tetragonal IrSr₅Ba₄ [I4/mmm, #139], neutral Sr vacancy (V_{Sr}) (14-fold site), 30-atom supercell | HSE | density of states within about 0.4 eV of the Fermi level 0.968 states/eV per atom
triclinic SnCdSe₂ [P1̄, #2] | HSE | theoretical gap between filled and empty levels 0.065 eV
(1 1 0) tetragonal InRuSc surface [I4mm, #107], film 9.5 angstroms in thickness | HSE | theoretical band gap 0.00 eV
(1 1 0) cubic CeMg surface [Pm3̄m, #221], film 8.0 angstroms in thickness | r²SCAN (remark: doubtful: the cell isn't fully relaxed) | surface energy 0.70 J/m2